Calculated properties

(11-20)-oriented Pb2CdSn2S5 surface (space group R-3m), 4.1 Å slab by DFT (r2SCAN) → E_vac − E_VBM 4.99 eV
Mn4Co3Ni (space group I4/mmm) by r2SCAN+rVV10 → density of states N(E) averaged over approximately E_F ± 0.2 eV 0.697 states/eV per atom, spin polarization near E_F 85.15 %, maximum site-projected spin moment 3.279 μ_B